Computed values

With PBE with harmonic transition-state theory and trapping, we obtain for H in Ir with 200 ppm Rh at 530 °C a log₁₀ of the permeability Φ in mol/(m·s·Pa^0.5) of -15.72.